DFT results

r2SCAN+rVV10 gives CuI2Br4 (space group P1) an electron mass (at 14° from [110]) of 0.36 m_e, an electron mass (at 15° from [1−1−1]) of 1.4 m_e and an electron mass (at 19° from [1−11]) of 13 m_e.

r²SCAN predicts that PtSnSe (space group Pca21) has an electron mass (along c) of 0.14 m_e, an electron mass (along a) of 0.18 m_e and an electron mass (along b) of 0.24 m_e.

r²SCAN predicts that intermetallic NaSn (space group I4_1/acd) has an electron mass (in the ab plane) of 0.43 m_e and an electron mass (along c) of 0.98 m_e.

r2SCAN+rVV10 gives iridium trifluoride (space group C2/m) an electron mass (along b) of 1.8 m_e, an electron mass (at 4° from a) of 2.0 m_e and an electron mass (at 4° from the normal to the ab plane) of 4.7 m_e.

r2SCAN+rVV10 gives Fr3HI2 (space group P-3m1) an electron mass (in the ab plane) of 0.46 m_e and an electron mass (along c) of 0.49 m_e.

r2SCAN+rVV10 gives K4ThSe4 (potassium thorium selenide) (space group C2/m) an electron mass (at 14° from the normal to the ab plane) of 0.61 m_e, an electron mass (along b) of 0.67 m_e and an electron mass (at 14° from a) of 0.68 m_e.

r²SCAN gives Hf2ON2 (space group P1) an electron mass (at 8° from [110]) of 0.61 m_e, an electron mass (at 14° from [011]) of 0.69 m_e and an electron mass (at 11° from [101]) of 0.90 m_e.

r2SCAN+U predicts that MgZnV2O6 (space group Cm) has an electron mass (along b) of 2.4 m_e and an electron mass (at 4° from the normal to the ab plane) of 34 m_e.

r2SCAN+U predicts that Ni2Pt3O8 (nickel platinum oxide) (space group C2/m) has an electron mass (at 27° from [101]) of 0.75 m_e, an electron mass (at 4° from [10−1]) of 2.6 m_e and an electron mass (along b) of 3.2 m_e.

r²SCAN predicts that W3TeO12 (space group P1) has an electron mass (at 10° from a) of 0.52 m_e, an electron mass (at 10° from the normal to the ac plane) of 0.58 m_e and an electron mass (at 11° from c) of 1.1 m_e.

r2SCAN+rVV10 predicts that Zn2TeSe (space group Cm) has an electron mass (at 33° from the normal to the ab plane) of 0.13 m_e, an electron mass (along b) of 0.13 m_e and an electron mass (at 33° from a) of 0.13 m_e.

r²SCAN gives Na2Rh2US6 (sodium rhodium uranium sulfide) (space group C2/m) an electron mass (at 6° from a) of 1.1 m_e, an electron mass (along b) of 1.1 m_e and an electron mass (at 6° from the normal to the ab plane) of 3.2 m_e.